Calculated properties

Task: estimate the r2SCAN meta-GGA result for SbB3O6 (space group C2, no. 5).
Answer: constant-volume specific heat capacity at 298 K 0.557 J/g·K

Q: What does r²SCAN+rVV10 and r²SCAN give for Sr5In2P6 (space group Pbam)?
A: The vibrational frequency with the highest IR intensity is 206 cm^-1, the intensity of the strongest infrared line is 975 km/mol, the total IR intensity is 5645 km/mol and the ω_LO,max is 317 cm^-1.